Calculated properties

Rh-on-Rh(100) thermal ALD, MeCpRh(CHD) pulse then N₂H₄ pulse (doses: 10 Pa for 2 s then 100 Pa for 10 s, with 5 s purges, chd: 1,3-cyclohexadiene) was studied in a mean-field microkinetic model on r²SCAN+rVV10//rev-vdW-DF2 (worse than guessing on published processes) (remark: this model missed its lab check; the model has no sink for the precursor's carbon, so any that stays limits growth; no growth of Rh, with solid C favoured; that may be false, as this functional puts deposition too far uphill), where its net Rh growth per cycle (100 °C) equals 0.00 atoms/nm², its net Rh growth per cycle (200 °C) equals 0.00 atoms/nm², its net Rh growth per cycle (300 °C) equals 0.00 atoms/nm² and its net Rh growth per cycle (400 °C) equals 0.14 atoms/nm².